Computed values

compound, space group, system, method, remark, result
monoclinic (P21/c) ZrO2 with La on 12.5% of the cation sites and Mo on 6.25% of the cation sites, -, "stress-free, one quasi-random Zr26La4Mo2O64 cell", r2SCAN+rVV10, the monoclinic phase is strongly distorted, mass per unit volume 5.868 g/cm^3; effective infrared-active mode frequency 257 cm-1
gaseous GeMe2F2, -, name: difluorodimethylgermane, binary-encounter-Bethe (BEB) theory on Hartree-Fock orbitals with an ωB97M-V threshold, this method missed its lab check, peak value of the total electron ionisation cross-section Q_ion 9.79 Å²
amorphous In-Ga-Zn oxide (In:Ga:Zn = 5:1:3), -, "O atom (of a hydroxyl; neighbours Zn at 2.04 Å (which has 4 O), Zn at 2.04 Å (4 O), In at 2.26 Å (6 O); H at 0.978 Å; 0.98 Å from the defect) at interstitial H (charge -1; as a hydroxyl; nearest metals Zn at 2.6 Å, In at 2.6 Å, Ga at 2.6 Å, Zn at 2.6 Å and Ga at 2.7 Å)", HSE06 ΔSCF on r2SCAN geometries, "a learned potential made the glass; it may ionize in a larger cell; metals trap two of the electrons, and in HSE06 such forms are almost never as stable as charge +1; includes a lasting rearrangement of the glass; without the cell's charged background, about 0.2 eV higher per unit of positive charge", XPS chemical shift ΔE_b of the O 1s level relative to its mean in the defect-free film 1.07 eV
β-Si3N4(0001) with 6.0 NH2/nm² and 6.0 NH/nm², -, "band of the rock of NH2 bonded to Si (2 modes per cell) at the reacting site after the step N-H* + Si(nPr)Cl3 → N-Si(nPr)Cl2* + HCl, simulation cell of 1.5 nm²", r2SCAN+rVV10, such values missed their lab check in r2SCAN+rVV10; the product may have lower forms, intensity-weighted ⟨ν̃_harm⟩ 884 cm-1; harmonic wavenumber with deuterium substituted for hydrogen 703 cm-1
hydroxylated α-Al2O3(0001) slab carrying 15.3 bridging OH groups per square nanometer of surface, -, "C atom (in a molecule with no bond to the surface; bonded to 3 H and C) of intact adsorbed EtCOOH, adsorbed at a surface density of 0.73 × 10¹⁴ per cm²", r2SCAN ΔSCF on r2SCAN+rVV10 geometries, -, "E_B(C 1s) (adsorbate-free surface E_vac = 0, calibrated to one experimental line) 290.08 eV"
aniline adsorbed on bare rutile GeO2(110), -, "undissociated, 0.93 molecules/nm²", HSE06-D3//r2SCAN+rVV10, depends on the slab's thickness, "adsorption energy, defined as E(adsorbate/surface) − E(surface) − E(free adsorbate) -2.26 eV"
clean (110) surface of IrO2, -, "etch step *Ir + *OH + HF(g) → *Ir-F + H2O(g) (HF turning OH into H2O; once the site has reacted with 1 HF), cell area 1.20 nm²", r2SCAN+rVV10, not checked against measurements; other bonds change too; the saddle covers only part of the step, reverse activation energy from the adsorbed products 0.12 eV
Zn4SeS3, P-43m, "N on S's site, an ordered alloy", DD-RSH-CAM, not converged with the cell's size; this method missed its lab check on levels, "ZPL (e⁻ capture at q = 0) 3.10 eV; E_rel (e⁻ capture at q = 0) 0.65 eV; mean phonon energy E_ph for capture of an electron by the 0 charge state 29 meV; S (Huang–Rhys, lower bound) for e⁻ capture at q = 0 22.5; classical electron capture barrier ΔE_b (initial charge 0) 2.30 eV; emission maximum assuming radiative electron capture by a center of charge 0 2.45 eV"
HfO4Zr, Pc, "C_{O}, O site, 1 Hf + 2 Zr neighbours at a mean 2.11 Å, net moment 1 μB at charge +1 and 0 μB at charge 0, metastable form at charge +1", hybrid DFT (HSE06), one charge is never the lowest (negative U); such energies were too low in their lab check, "E_em^vert (e⁻ capture, initial q = +1) 1.55 eV; vertical photoionisation energy for electron release from charge state 0 3.72 eV"
clean InAs(110), -, "reaction AsH2C(CH3)3(g) → AsHC(CH3)3* + H* (dissociative adsorption; AsHC(CH3)3 goes to the In atom and H to the As atom) at two bonded surface atoms (bare In and bare As), 1.57 nm² cell", rev-vdW-DF2//r2SCAN+rVV10, r2SCAN+rVV10 missed its lab check on barriers, "activation energy from the adsorbed state 1.17 eV; apparent barrier referenced to separated reactants 0.41 eV; reverse barrier height E_b,rev 1.07 eV"
6-layer stack of BN in Ab Bc Ab Ca Ab Bc stacking, -, "bottom-up stacking notation, uppercase anions", r2SCAN+rVV10, -, "lattice const. (fixed to the 1L value) 2.498 Å; Δφ (electrostatic potential in vacuum, above minus below) 114.6 mV; 2D sheet polarization normal to the plane (positive toward the top) 1.015 pC/m"
reaction of adsorbed HCOOH with adsorbed F to give adsorbed HCOO and adsorbed HF on Ru(0001) pre-covered with 11.8 F atoms per nm², -, A = 1.02 nm², rev-vdW-DF2, "this method missed its lab check on clean surfaces' barriers; only an estimate, as no saddle converged", activation barrier from reactants adsorbed at infinite separation 1.11 eV
HCl adsorbed on Mo(321) precovered with 7.2 Cl per nm², -, 1.11 nm² cell, r2SCAN+rVV10//rev-vdW-DF2, the same calculation in rev-vdW-DF2 missed its lab check on clean surfaces, energy of adsorption (negative = exothermic) -0.27 eV
CO2(ads) → CO(ads) + O(ads) on Al-terminated RuAl(100) at a CO precoverage of 11.2 nm⁻², -, A = 1.07 nm², optB88-vdW//rev-vdW-DF2, "the same calculation in rev-vdW-DF2 missed its lab check on clean surfaces' barriers; the layer rearranges into a higher form than its reference, and a lower one may exist", "E_a,rev (from separately adsorbed products) 0.23 eV; TS energy vs. gas-phase reactant 0.86 eV"
CH2C(CH)O* → CH2C(C)O* + H* on Al/Cu-terminated η2-CuAl(001) (axes b < c < a), -, -, RPBE//rev-vdW-DF2, -, barrier height from the adsorbed reactant to the transition state 1.55 eV
AlOs, Pm-3m, "Be solute, element-rich limits at μ_i = μ_i(pure element) or where a vacancy formation energy reaches zero, other compounds neglected", DFT (r2SCAN), this method missed its lab check; this route is in doubt, "equilibrium E_a for Os-vacancy-assisted diffusion from the ground-state site, Os-rich 4.40 eV; Q (V_Al mechanism, equilibrium, Os-rich, from the most stable site) 5.94 eV; Q (V_Os mechanism, equilibrium, Al-rich, from the most stable site) 3.19 eV; equilibrium E_a for Al-vacancy-assisted diffusion from the ground-state site, Al-rich 8.28 eV"
Si2Ti, Cmcm, "Zn_{Si}, lowest-energy inequivalent site, rich limits bounded by the elemental phases or spontaneous vacancy formation, competing compounds not considered", RPBE on r2SCAN geometries, not checked against measurements, "solution energy of Zn under Ti-rich conditions, relative to bulk Zn -0.56 eV; solution energy of Zn under Si-rich conditions, relative to bulk Zn 0.12 eV"
m-O2Zr, -, "Au_{Zr}, charge +1, atom: Au with 6 O at 1.97 to 2.10 Å, part of the defect", DFT (r2SCAN), -, ground-state Bader charge of Au 1.63 e
bulk crystalline LiF, Fm-3m, etch reaction LiF(s) + PEt3(g) → LiF(PEt3)(g), RPBE//r2SCAN+rVV10, only r2SCAN+rVV10 has a lab check's verdict, overall reaction energy per removed atom 1.67 eV
a-In–Ga–Zn–O with cation ratio In:Ga:Zn = 4:1:1, -, "O atom (bonded to 2 In, 1 Ga and 1 Zn at 1.98 to 2.25 Å), pristine structure from quench run 5", LAK on r2SCAN geometries, "such values missed their lab check; a learned potential made the glass; the sign means little, as η is near 1", C_Q(¹⁷O) -2.39 MHz
the reactant complex of the gas-phase abstraction CoH(PF3)4 + CH3 → Co(PF3)4 + CH4, -, doublet, PW6B95-D3(BJ)//ωB97X-D3(BJ), not checked against measurements, ΔH_298 with respect to the isolated reactants -9.1 kJ/mol
"magnesium and zirconium co-doped GaN, hexagonal BN-like polymorph with planarity enforced, 8.33% and 8.33% of cation sites respectively", -, "Ga40Mg4Zr4N48 SQS supercell, one configuration, coherent with wurtzite (0001) at 0% biaxial strain", r2SCAN+rVV10, -, effective coordination of N atoms 3.2; mean bond distance of N to its bonded neighbours 1.880 Å
non-crystalline SiO2 bearing 4.1 fluorine atoms per nm², -, "etch step (*O)SiF3 + *Si-F → *O-*Si + SiF4(g), where the two that stay were already bonded before the step (SiF4 leaving, with a neighbour's F; once the site has reacted with 1 HF), four-coordinate Si site, Si-F = 1.56/1.57/1.57 Å and Si-O = 1.61 Å in the initial state, 1.61 Å bond dissociates, 1.45 nm² periodic cell", r2SCAN+rVV10, "one patch of a glass that a learned potential made; one site of one small amorphous model; the saddle covers only part of the step; the saddle may be that of another motion; the surface is metastable, as it has a lower form", Si-F distance at the transition state (a bond that the reaction forms) 1.61 Å; silicon–fluorine separation in the transition state for the bond that breaks 2.12 Å; silicon–oxygen separation in the transition state for the bond that breaks 3.56 Å
ZrC, Fm-3m, "B trapped at a vacancy of Zr, B next to 4 C, host C displaced off the lattice sites, including the vacancy's formation, B taken from B2H6 with release of H2, removed Zr referred to the pure element", PBEsol on rescaled r2SCAN geometries, not checked against measurements, solution energy E_sol excluding zero-point energy 6.14 eV; E_sol incl. r2SCAN ZPE 5.79 eV
reaction Cu(P(CH3)3)(Cp)* → Cu(P(CH3)3)* + (Cp)* on Al-terminated θ-CuAl2(001) precovered with 15.9 Al per nm², -, A = 1.83 nm², harmonic transition-state theory on RPBE//rev-vdW-DF2, "the saddle has no imaginary mode on a rigid slab; the saddle is mainly another motion than the bond's breaking; may be too fast, as any rise to the separated fragments isn't counted", "log10 γ at 300 °C, γ = reaction probability per gas-surface collision -2.5"
N-doped tetragonal (P42/nmc) Hf0.5Zr0.5O2 with N on 3.12% of anion sites and charge-compensating O vacancies on 1.56% of O sites, -, "-2% biaxial strain relative to the polar phase's (111) plane, lowest-energy orientation for this phase, one Hf16Zr16O61N2 SQS cell", r2SCAN+rVV10, -, mean Bader charge on Hf atoms 2.72 e; mean Bader charge on Zr atoms 2.68 e; mean Bader charge on O atoms -1.36 e; mean Bader charge on N atoms -1.76 e
"hydroxylated wurtzite ZnO(0001), with 5.6 bridging OH per nm²", -, "N atom (bonded to 2 H and N, and to Zn of the surface; donating an H bond to O; one of 2 alike) of intact adsorbed N2H4, coverage 0.92 per nm²", r2SCAN+rVV10, the slab has an unscreened polarization field; a bond of the surface opens, shortest N-H bond distance 1.02 Å; max. N-H bond distance 1.06 Å; interatomic distance between bonded N atoms 1.46 Å; bond length between adsorbate N and surface Zn 2.16 Å; H···O hydrogen-bond length (as donor) 1.67 Å; height relative to the topmost heavy atom of the surface before adsorption 0.6 Å
bare Rh(111) surface, -, "ordered monolayer of the alcohol C8H18O (R-OH → RO* + ½ H2, R = octyl)", optB88-vdW on rev-vdW-DF2 geometries, "not checked against measurements; a small difference, which magnifies errors", reaction energy per additional molecule as coverage goes from 4.02 to 4.60 nm⁻² (negative if favourable) -0.9 eV; reaction energy per additional molecule as coverage goes from 4.60 to 5.36 nm⁻² (negative if favourable) -0.6 eV
GaAl7N8, Cm, "interstitial Cr, an ordered alloy", DD-RSH-CAM, -, "r_min(Cr–N), charge state q = -1 1.95 Å; r_min(Cr–N), charge state q = -2 1.94 Å"
the reaction SiHCl3* → SiCl3* + H* on Co/Si-terminated CoSi(100) precovered with 4.3 PF3 per nm², -, 1.17 nm² cell, harmonic transition-state theory on r2SCAN+rVV10//rev-vdW-DF2, "the same calculation in rev-vdW-DF2 missed its lab check on clean surfaces' barriers; an adsorbed state may be short-lived; the slab's lower magnetic state isn't used; may be too fast, as any rise to the separated fragments isn't counted", log10 of the forward rate constant in s⁻¹ at 200 °C 12.9; log10 of the forward rate constant in s⁻¹ at 300 °C 12.7; log10 of the forward rate constant in s⁻¹ at 400 °C 12.6
gaseous SiH2(OiPr), -, name: dihydrido(isopropoxo)silicon, G0W0@ωB97X-D3(BJ)//ωB97X-D3(BJ), not checked against measurements, "binding energy of occupied level 7, counted from the highest, with levels of like energy grouped 13.6 eV; binding energy of occupied level 8, counted from the highest, with levels of like energy grouped 13.8 eV; binding energy of occupied level 9, counted from the highest, with levels of like energy grouped 14.0 eV; binding energy of occupied level 10, counted from the highest, with levels of like energy grouped 14.1 eV; binding energy of occupied level 11, counted from the highest, with levels of like energy grouped 15.3 eV; binding energy of occupied level 12, counted from the highest, with levels of like energy grouped 15.4 eV"
V_As+2H defect near the interface of Al2O3 on GaAs(001) with an Ga-terminated surface, -, "depth 1.7 Å in GaAs from interface 1, upper cation-terminated GaAs(001)/Al2O3 interface", hybrid DFT (HSE06), one site in one model; the passivant doesn't stay bonded at the defect; the defect moves or rebonds away from this site; its depth differs with its charge; this method missed its lab check, "75As isotropic hyperfine interaction at the main spin-bearing atom, charge state +2 321.1 MHz"